Q: What does GGA-PBEsol give for a (100) film of TiSi (about 11 Å thick, with Hf for the outermost Ti)?
A: The average distance from each atom to its closest neighbor is 2.653 Å, the geometric thickness (center to center of the outermost atoms) is 9.421 Å and the substituent–host NN distance in the slab is 2.728 Å.